Compound & Space group & System & Method & Mean density of states in a window of roughly ±0.4 eV centred on E$_F$ [states/eV per atom] \\
\hline
Ca2Ru2O7 & I41/amd & Pb substituting for Ru, 1 in 8 & vdW-DF2 & 0.711 \\
Ti$_3$CuZn$_2$ & P4/mmm, tetragonal & - & LDA & 1.161 \\